cubic Cu2GeLi in Fm-3m / linear response in r2SCAN / electron-phonon coupling λ 0.37
rhombohedral Be2Ni3Si2 in R3m / DFT-r2SCAN / energy of formation -0.46 eV/atom
hexagonal Cu2O9Re3 in P6/mmm / DFT-r2SCAN / volume 13.4 Å³/atom
CdBe2Te3 in P42/mnm / DFT-HSE06 / calculated least direct gap 2.71 eV
orthorhombic Ge2Rh3 in Cmcm / DFT-PBEsol / energy of formation -0.49 eV/atom
orthorhombic K2Se3 in Immm / r2SCAN+rVV10 / net moment 0.00 μB/atom
orthorhombic La3Sb2Te in Immm, spin-orbit: if heavy / the Boltzmann equation for a metal (on r2SCAN's electron-phonon coupling, with PBEsol's spin-orbit correction) / phonon-limited resistivity at 300 K 23.77 μΩ cm / phonon-limited resistivity at 300 K along the best direction in r2SCAN, with any correction for spin-orbit coupling 23.02 μΩ cm / ratio of the highest to the lowest resistivity by direction in r2SCAN, with any correction for spin-orbit coupling 1.07 / mean free path of electrons at 300 K in r2SCAN, with any correction for spin-orbit coupling 12.0 nm / Drude lifetime of the electrons at 300 K in r2SCAN, with any correction for spin-orbit coupling 18.3 fs / resistivity at 300 K of a square wire 8 nm wide in r2SCAN, with any correction for spin-orbit coupling 45.2 μΩ cm
orthorhombic AlNO4Ti2 in Cmcm / DFT-r2SCAN / volume 10.9 Å³/atom